{"formula": "polar orthorhombic (Pca21) Hf0.5Zr0.5O2 with Y on 6.25% of the cation sites, Ge on 3.12% of the cation sites and compensating vacancies on 1.56% of the O sites", "case": "stress-free, one quasi-random Zr15Hf14Y2GeO63 cell, single domain, axis 1 the long one and 3 along the polarization as counted from fluorite", "xc": "DFT (LDA)", "remark": "not checked against measurements", "piezoelectric charge coefficient (d31) [pm/V]": -0.7, "piezoelectric charge coefficient (d32) [pm/V]": -1.9, "piezoelectric charge coefficient (d15) [pm/V]": -0.2, "piezoelectric charge coefficient (d24) [pm/V]": 9.7}
{"formula": "ZrO₂ (polar orthorhombic Pca2₁) doped with Lu on 18.8% of the cation sublattice and charge-balanced by vacancies on 4.69% of O sites", "case": "stress-free, one quasi-random Zr26Lu6O61 cell, single domain, axis 1 the long one and 3 along the polarization as counted from fluorite", "xc": "DFT-PBEsol", "remark": "not checked against measurements; the polar phase is strongly distorted", "piezoelectric charge coefficient (d31) [pm/V]": 4.1, "piezoelectric charge coefficient (d32) [pm/V]": -3.7, "piezoelectric charge coefficient (d15) [pm/V]": 3.5, "piezoelectric charge coefficient (d24) [pm/V]": 10.5}
{"formula": "Hf₀.₅Zr₀.₅O₂ in the polar orthorhombic Pca2_1 structure doped with Si at 6.25% of cation sites and containing uncompensated O vacancies at 3.12% of O sites", "case": "stress-free, one quasi-random Hf15Zr15Si2O62 cell, single domain, axis 1 the long one and 3 along the polarization as counted from fluorite", "xc": "DFT-r2SCAN", "remark": "not checked against measurements; the polar phase is strongly distorted; uncertain, as one strain is very soft", "piezoelectric charge coefficient (d31) [pm/V]": -8.9, "piezoelectric charge coefficient (d32) [pm/V]": -0.5, "piezoelectric charge coefficient (d15) [pm/V]": -13.2, "piezoelectric charge coefficient (d24) [pm/V]": 8.2}
{"formula": "Al–Si co-doped polar o-phase Hf₀.₅Zr₀.₅O₂ (Pca2_1) with Al on 12.5% and Si on 6.25% of cation sites, compensated by vacancies on 3.12% of O sites", "case": "stress-free, one quasi-random Hf13Zr13Al4Si2O62 cell, single domain, axis 1 the long one and 3 along the polarization as counted from fluorite", "xc": "r²SCAN+rVV10", "remark": "not checked against measurements; the polar phase is strongly distorted; uncertain, as one strain is very soft", "piezoelectric charge coefficient (d31) [pm/V]": -13.4, "piezoelectric charge coefficient (d32) [pm/V]": -0.7, "piezoelectric charge coefficient (d15) [pm/V]": -32.2, "piezoelectric charge coefficient (d24) [pm/V]": 25.6}
{"formula": "wurtzite GaN with Ca on 33.3% of the cation sites and Ta on 16.7% of the cation sites", "case": "stress-free, one quasi-random Ga24Ca16Ta8N48 cell, single domain", "xc": "DFT-r2SCAN", "remark": "the same calculation in r2SCAN+rVV10 missed its lab check; uncertain, as one strain is very soft", "piezoelectric charge coefficient (d31) [pm/V]": -5.6, "piezoelectric charge coefficient (d15) [pm/V]": -4.9}
{"formula": "oxygen-deficient, strontium-doped ZrO₂ in the polar Pca21 structure (compensating vacancies on 3.12% of O sites, dopants on 6.25% of cation sites and filling adjacent cation layers one by one along the c axis)", "case": "stress-free, Zr30Sr2O62 cell, single domain, axis 1 the long one and 3 along the polarization as counted from fluorite", "xc": "DFT-HSE06", "remark": "not checked against measurements", "piezoelectric charge coefficient (d31) [pm/V]": -1.2, "piezoelectric charge coefficient (d32) [pm/V]": -5.3, "piezoelectric charge coefficient (d15) [pm/V]": -3.8, "piezoelectric charge coefficient (d24) [pm/V]": 7.6}
{"formula": "layer-ordered wurtzite AlN with Sc on 50% of cation sites, all in every second (0001) cation layer", "case": "stress-free, Al24Sc24N48 cell, single domain", "xc": "DFT-r2SCAN", "piezoelectric charge coefficient (d31) [pm/V]": -7.3, "piezoelectric charge coefficient (d15) [pm/V]": -4.0}
{"formula": "Al–Ga co-doped polar o-phase ZrO₂ (Pca2_1) with Al on 3.12% and Ga on 3.12% of cation sites, compensated by vacancies on 1.56% of O sites", "case": "stress-free, one quasi-random Zr30AlGaO63 cell, single domain, axis 1 the long one and 3 along the polarization as counted from fluorite", "xc": "DFT-HSE06", "remark": "not checked against measurements", "piezoelectric charge coefficient (d31) [pm/V]": -4.0, "piezoelectric charge coefficient (d32) [pm/V]": -3.3, "piezoelectric charge coefficient (d15) [pm/V]": -4.8, "piezoelectric charge coefficient (d24) [pm/V]": 14.1}
{"formula": "polar orthorhombic (Pca21) Hf0.5Zr0.5O2 with Y on 12.5% of the cation sites and compensating vacancies on 3.12% of the O sites", "case": "stress-free, one quasi-random Hf14Zr14Y4O62 cell, single domain, axis 1 the long one and 3 along the polarization as counted from fluorite", "xc": "r²SCAN+rVV10", "remark": "not checked against measurements", "piezoelectric charge coefficient (d31) [pm/V]": 2.7, "piezoelectric charge coefficient (d32) [pm/V]": -3.6, "piezoelectric charge coefficient (d15) [pm/V]": 4.0, "piezoelectric charge coefficient (d24) [pm/V]": 10.3}
{"formula": "Hf₀.₅Zr₀.₅O₂ (polar orthorhombic Pca2₁) doped with Sc on 18.8% of the cation sublattice and charge-balanced by vacancies on 4.69% of O sites", "case": "stress-free, one quasi-random Hf13Zr13Sc6O61 cell, single domain, axis 1 the long one and 3 along the polarization as counted from fluorite", "xc": "DFT-HSE06", "remark": "not checked against measurements; the polar phase is strongly distorted; a more distorted form of the stress-free polar phase is lower; uncertain, as one strain is very soft", "piezoelectric charge coefficient (d31) [pm/V]": 23.6, "piezoelectric charge coefficient (d32) [pm/V]": -9.1, "piezoelectric charge coefficient (d15) [pm/V]": 27.1, "piezoelectric charge coefficient (d24) [pm/V]": 33.3}
{"formula": "wurtzite AlN with Mg on 33.3% of the cation sites and Ta on 16.7% of the cation sites", "case": "stress-free, one quasi-random Al24Mg16Ta8N48 cell, single domain", "xc": "r²SCAN+rVV10", "remark": "this method missed its lab check; uncertain, as one strain is very soft", "piezoelectric charge coefficient (d31) [pm/V]": -13.0, "piezoelectric charge coefficient (d15) [pm/V]": -2.0}
{"formula": "Y–Ge co-doped polar o-phase ZrO₂ (Pca2_1) with Y on 12.5% and Ge on 6.25% of cation sites, compensated by vacancies on 3.12% of O sites", "case": "stress-free, one quasi-random Zr26Y4Ge2O62 cell, single domain, axis 1 the long one and 3 along the polarization as counted from fluorite", "xc": "DFT-r2SCAN", "remark": "not checked against measurements; the polar phase is strongly distorted", "piezoelectric charge coefficient (d31) [pm/V]": 2.9, "piezoelectric charge coefficient (d32) [pm/V]": -2.6, "piezoelectric charge coefficient (d15) [pm/V]": 2.2, "piezoelectric charge coefficient (d24) [pm/V]": 16.5}
{"formula": "polar orthorhombic (Pca21) Hf0.5Zr0.5O2 with Er on 12.5% of the cation sites and compensating vacancies on 3.12% of the O sites", "case": "stress-free, one quasi-random Hf14Zr14Er4O62 cell, single domain, axis 1 the long one and 3 along the polarization as counted from fluorite", "xc": "r²SCAN+rVV10", "remark": "not checked against measurements", "piezoelectric charge coefficient (d31) [pm/V]": 2.6, "piezoelectric charge coefficient (d32) [pm/V]": -3.5, "piezoelectric charge coefficient (d15) [pm/V]": 3.8, "piezoelectric charge coefficient (d24) [pm/V]": 10.2}
{"formula": "(Li, Nb)-codoped w-GaN with Li on 12.5% and Nb on 12.5% of cation sites", "case": "stress-free, one quasi-random Ga36Li6Nb6N48 cell, single domain", "xc": "DFT-HSE06", "remark": "the same calculation in r2SCAN+rVV10 missed its lab check", "piezoelectric charge coefficient (d31) [pm/V]": -1.0, "piezoelectric charge coefficient (d15) [pm/V]": -2.0}
{"formula": "wurtzite-type Al₀.₇₅Sc₀.₂₅N substituted with beryllium on 12.5% of the cation sites and compensating nitrogen vacancies on 4.17% of the nitrogen sites", "case": "stress-free, one quasi-random Al30Sc12Be6N46 cell, single domain", "xc": "DFT-PBEsol", "remark": "the same calculation in r2SCAN+rVV10 missed its lab check", "piezoelectric charge coefficient (d31) [pm/V]": -8.8, "piezoelectric charge coefficient (d15) [pm/V]": -1.9}
{"formula": "polar orthorhombic (Pca21) ZrO2 with Y on 6.25% of the cation sites, Ge on 3.12% of the cation sites and compensating vacancies on 1.56% of the O sites", "case": "stress-free, one quasi-random Zr29Y2GeO63 cell, single domain, axis 1 the long one and 3 along the polarization as counted from fluorite", "xc": "DFT-r2SCAN", "remark": "not checked against measurements", "piezoelectric charge coefficient (d31) [pm/V]": -1.8, "piezoelectric charge coefficient (d32) [pm/V]": -3.2, "piezoelectric charge coefficient (d15) [pm/V]": 0.3, "piezoelectric charge coefficient (d24) [pm/V]": 12.3}
{"formula": "wurtzite GaN with Li on 12.5% of the cation sites and Ta on 12.5% of the cation sites", "case": "stress-free, one quasi-random Ga36Li6Ta6N48 cell, single domain", "xc": "DFT-HSE06", "remark": "the same calculation in r2SCAN+rVV10 missed its lab check", "piezoelectric charge coefficient (d31) [pm/V]": -1.1, "piezoelectric charge coefficient (d15) [pm/V]": -2.2}
{"formula": "polar o-HfO₂ co-doped on the cation sublattice with Sc (9.38%) and P (9.38%)", "case": "stress-free, one quasi-random Hf26Sc3P3O64 cell, single domain, axis 1 the long one and 3 along the polarization as counted from fluorite", "xc": "r²SCAN+rVV10", "remark": "not checked against measurements", "piezoelectric charge coefficient (d31) [pm/V]": -8.3, "piezoelectric charge coefficient (d32) [pm/V]": -4.5, "piezoelectric charge coefficient (d15) [pm/V]": -8.0, "piezoelectric charge coefficient (d24) [pm/V]": 7.7}
{"formula": "wurtzite ZnO with Y on 8.33% of the cation sites and compensating vacancies on 4.17% of the cation sites", "case": "stress-free, one quasi-random Zn42Y4O48 cell, single domain", "xc": "DFT (LDA)", "remark": "the same calculation in r2SCAN+rVV10 missed its lab check; uncertain, as one strain is very soft", "piezoelectric charge coefficient (d31) [pm/V]": -8.6, "piezoelectric charge coefficient (d15) [pm/V]": -19.2}
{"formula": "wurtzite AlN with Ca on 25% of the cation sites and Si on 25% of the cation sites", "case": "stress-free, one quasi-random Al24Ca12Si12N48 cell, single domain", "xc": "r²SCAN+rVV10", "remark": "this method missed its lab check", "piezoelectric charge coefficient (d31) [pm/V]": -3.0, "piezoelectric charge coefficient (d15) [pm/V]": -2.6}
{"formula": "polar orthorhombic (Pca21) ZrO2 with Gd on 12.5% of the cation sites, Ge on 6.25% of the cation sites and compensating vacancies on 3.12% of the O sites", "case": "stress-free, one quasi-random Zr26Gd4Ge2O62 cell, single domain, axis 1 the long one and 3 along the polarization as counted from fluorite", "xc": "r²SCAN+rVV10", "remark": "not checked against measurements; the polar phase is strongly distorted", "piezoelectric charge coefficient (d31) [pm/V]": 6.1, "piezoelectric charge coefficient (d32) [pm/V]": -2.7, "piezoelectric charge coefficient (d15) [pm/V]": 2.4, "piezoelectric charge coefficient (d24) [pm/V]": 11.9}
{"formula": "(Ca, Hf)-codoped w-Al₀.₆₇Sc₀.₃₃N with Ca on 8.33% and Hf on 8.33% of cation sites", "case": "stress-free, one quasi-random Al24Sc16Hf4Ca4N48 cell, single domain", "xc": "DFT-HSE06", "remark": "the same calculation in r2SCAN+rVV10 missed its lab check; uncertain, as one strain is very soft", "piezoelectric charge coefficient (d31) [pm/V]": -19.2, "piezoelectric charge coefficient (d15) [pm/V]": -1.9}
{"formula": "Hf₀.₅Zr₀.₅O₂ (polar orthorhombic Pca2₁) doped with La on 18.8% of the cation sublattice and charge-balanced by vacancies on 4.69% of O sites", "case": "stress-free, one quasi-random Hf13Zr13La6O61 cell, single domain, axis 1 the long one and 3 along the polarization as counted from fluorite", "xc": "DFT-PBEsol", "remark": "not checked against measurements", "piezoelectric charge coefficient (d31) [pm/V]": -0.9, "piezoelectric charge coefficient (d32) [pm/V]": -0.9, "piezoelectric charge coefficient (d15) [pm/V]": -0.4, "piezoelectric charge coefficient (d24) [pm/V]": 9.6}
{"formula": "polar orthorhombic (Pca21) Hf₀.₅Zr₀.₅O₂ with Si on 9.38% of the cation sites", "case": "stress-free, one quasi-random Zr15Hf14Si3O64 cell, single domain, axis 1 the long one and 3 along the polarization as counted from fluorite", "xc": "DFT-PBEsol", "remark": "not checked against measurements; uncertain, as one strain is very soft", "piezoelectric charge coefficient (d31) [pm/V]": -11.5, "piezoelectric charge coefficient (d32) [pm/V]": -1.6, "piezoelectric charge coefficient (d15) [pm/V]": -22.5, "piezoelectric charge coefficient (d24) [pm/V]": 19.7}